Simulation summary

compound & symmetry & method & real part of the dielectric function at 633 nm & imaginary part of the dielectric function at 633 nm \\
\hline
Ga3CuIr4La2 & P-4m2 & DFT (r2SCAN) & 4.0 & 25 \\
TiV5Mo6 & Immm & DFT (r2SCAN) & -0.64 & 28 \\
AuPdY2 & P21/m & DFT (r2SCAN) & -5.5 & 10 \\
WV2Nb & Fm-3m & DFT (r2SCAN) & 5.4 & 26 \\
Y3La5Se8 & R-3m & r2SCAN+rVV10 & -2.6 & 2.9 \\
CoMnTi & Imma & DFT (r2SCAN) & -0.74 & 31 \\
Nb5Sr5O17 & Pnnm & DFT (r2SCAN) & 3.7 & 0.07 \\
TiBaSe2S & P4/mmm & r2SCAN+rVV10 & -0.02 & 24 \\
InRu5Sc2Si2 & P4/mbm & DFT (r2SCAN) & 11 & 15 \\
CuPd6Sr2Si & C2/m & DFT (r2SCAN) & 0.22 & 20 \\
GaMn4Nb & F-43m & DFT (r2SCAN) & -5.0 & 34 \\
Ni9TaY2 & P4/mmm & DFT (r2SCAN) & 4.0 & 42 \\